Ir2 Li1 Zn4 [No. 139]
functional: DFT-r2SCAN
density: 10.51 g/cm³
energy above competing phases: 43 meV/atom
cohesive energy: 3.40 eV/atom
states at Fermi level: 0.33 per eV per atom

B2 MnNi
functional: DFT-r2SCAN
density: 7.57 g/cm³
energy above competing phases: -66 meV/atom
cohesive energy: 4.23 eV/atom
states at Fermi level: 0.51 per eV per atom

Ce2 Ni2 Zn1 [No. 71]
functional: DFT-r2SCAN
formation energy: -0.3 eV per atom

F6 Li1 Ta1 [No. 148]
functional: r²SCAN+rVV10
density-of-states mass of the electrons: 27.18 mₑ
density-of-states mass of the holes: 30.82 mₑ
electrons' least distance to the next band, among the states near their edge: 0.00 eV
electron mass in the lightest direction: 13.77 mₑ
electron mass in the heaviest direction: 37.37 mₑ
distance from the electrons' edge to the other spin's: 0.00 eV